DFT results

Formula; Space group; Method; Density of electronic states g(E) within roughly 0.2 eV on either side of the Fermi level [states/eV per atom]
PdCo₂Si₆; P-3m1; PW91; 0.250